Calculated properties

Cs4Re6S13 [C2/c] | G0W0@r2SCAN (with r2SCAN's spin-orbit coupling added) | computed least direct gap by G0W0 with spin-orbit coupling 2.52 eV | computed excess of the least direct gap over the band gap by G0W0 with spin-orbit coupling 0.00 eV
orthorhombic LuAlO3 | G0W0@r2SCAN (with r2SCAN's spin-orbit coupling added) | computed least direct gap by G0W0 with spin-orbit coupling 8.70 eV | computed excess of the least direct gap over the band gap by G0W0 with spin-orbit coupling 0.00 eV
Ag2InBSe4 [I-4] | G0W0@r2SCAN (with r2SCAN's spin-orbit coupling added) | computed least direct gap by G0W0 with spin-orbit coupling 1.64 eV | computed excess of the least direct gap over the band gap by G0W0 with spin-orbit coupling 0.08 eV
beta-Ca3Al2N4 | G0W0@r2SCAN | computed least direct gap by G0W0 with spin-orbit coupling 4.43 eV | computed excess of the least direct gap over the band gap by G0W0 with spin-orbit coupling 0.00 eV
Au2SnO3 [#19] | G0W0@r2SCAN (with r2SCAN's spin-orbit coupling added) | computed least direct gap by G0W0 with spin-orbit coupling 1.29 eV | computed excess of the least direct gap over the band gap by G0W0 with spin-orbit coupling 0.03 eV
CaSiTeO6 [P312] | G0W0@r2SCAN (with r2SCAN's spin-orbit coupling added) | computed least direct gap by G0W0 with spin-orbit coupling 6.90 eV | computed excess of the least direct gap over the band gap by G0W0 with spin-orbit coupling 0.29 eV
orthorhombic BaSi2 | G0W0@r2SCAN (with r2SCAN's spin-orbit coupling added) | computed least direct gap by G0W0 with spin-orbit coupling 1.57 eV | computed excess of the least direct gap over the band gap by G0W0 with spin-orbit coupling 0.13 eV
Na2Ca3I8 [R-3m] | G0W0@r2SCAN (with r2SCAN's spin-orbit coupling added) | computed least direct gap by G0W0 with spin-orbit coupling 5.94 eV | computed excess of the least direct gap over the band gap by G0W0 with spin-orbit coupling 0.11 eV
HgZnSeS [#160] | G0W0@r2SCAN (with r2SCAN's spin-orbit coupling added) | computed least direct gap by G0W0 with spin-orbit coupling 1.18 eV | computed excess of the least direct gap over the band gap by G0W0 with spin-orbit coupling 0.00 eV
calcite LuBO3 [#167] | G0W0@r2SCAN (with r2SCAN's spin-orbit coupling added) | computed least direct gap by G0W0 with spin-orbit coupling 8.26 eV | computed excess of the least direct gap over the band gap by G0W0 with spin-orbit coupling 0.32 eV
BiGaTeO6 [#163] | G0W0@r2SCAN (with r2SCAN's spin-orbit coupling added) | computed least direct gap by G0W0 with spin-orbit coupling 4.05 eV | computed excess of the least direct gap over the band gap by G0W0 with spin-orbit coupling 0.34 eV
YGaS3 [Ama2] | G0W0@r2SCAN (with r2SCAN's spin-orbit coupling added) | computed least direct gap by G0W0 with spin-orbit coupling 3.46 eV | computed excess of the least direct gap over the band gap by G0W0 with spin-orbit coupling 0.00 eV
Mg4Nb2O9 [#165] | G0W0@r2SCAN (with r2SCAN's spin-orbit coupling added) | computed least direct gap by G0W0 with spin-orbit coupling 6.07 eV | computed excess of the least direct gap over the band gap by G0W0 with spin-orbit coupling 0.00 eV
Sc3GaO6 [#148] | G0W0@r2SCAN (with r2SCAN's spin-orbit coupling added) | computed least direct gap by G0W0 with spin-orbit coupling 7.18 eV | computed excess of the least direct gap over the band gap by G0W0 with spin-orbit coupling 0.08 eV
rubicline (RbAlSi3O8) | G0W0@r2SCAN (with r2SCAN's spin-orbit coupling added) | computed least direct gap by G0W0 with spin-orbit coupling 8.73 eV | computed excess of the least direct gap over the band gap by G0W0 with spin-orbit coupling 0.08 eV
RbCO2N4 [#2] | G0W0@r2SCAN (with r2SCAN's spin-orbit coupling added) | computed least direct gap by G0W0 with spin-orbit coupling 4.75 eV | computed excess of the least direct gap over the band gap by G0W0 with spin-orbit coupling 0.00 eV
cubic BAs [#216] | G0W0@r2SCAN (with r2SCAN's spin-orbit coupling added) | computed least direct gap by G0W0 with spin-orbit coupling 4.10 eV | computed excess of the least direct gap over the band gap by G0W0 with spin-orbit coupling 2.11 eV
Ga2AlN3 [#44] | G0W0@r2SCAN (with r2SCAN's spin-orbit coupling added) | computed least direct gap by G0W0 with spin-orbit coupling 4.20 eV | computed excess of the least direct gap over the band gap by G0W0 with spin-orbit coupling 0.00 eV
GaGeO3 [#162] | G0W0@r2SCAN (with r2SCAN's spin-orbit coupling added) | computed least direct gap by G0W0 with spin-orbit coupling 4.83 eV | computed excess of the least direct gap over the band gap by G0W0 with spin-orbit coupling 0.07 eV
Mg2ZnTe3 [#9] | G0W0@r2SCAN (with r2SCAN's spin-orbit coupling added) | computed least direct gap by G0W0 with spin-orbit coupling 3.21 eV | computed excess of the least direct gap over the band gap by G0W0 with spin-orbit coupling 0.00 eV
InAsSe [#12] | G0W0@r2SCAN (with r2SCAN's spin-orbit coupling added) | computed least direct gap by G0W0 with spin-orbit coupling 0.83 eV | computed excess of the least direct gap over the band gap by G0W0 with spin-orbit coupling 0.03 eV
Ag2ZnSiTe4 [I-4] | G0W0@r2SCAN (with r2SCAN's spin-orbit coupling added) | computed least direct gap by G0W0 with spin-orbit coupling 1.51 eV | computed excess of the least direct gap over the band gap by G0W0 with spin-orbit coupling 0.00 eV
ordered AlSb0.75P0.25 [#121] | G0W0@r2SCAN (with r2SCAN's spin-orbit coupling added) | computed least direct gap by G0W0 with spin-orbit coupling 1.75 eV | computed excess of the least direct gap over the band gap by G0W0 with spin-orbit coupling 0.02 eV
perovskite YScO3 | G0W0@r2SCAN (with r2SCAN's spin-orbit coupling added) | computed least direct gap by G0W0 with spin-orbit coupling 7.15 eV | computed excess of the least direct gap over the band gap by G0W0 with spin-orbit coupling 0.04 eV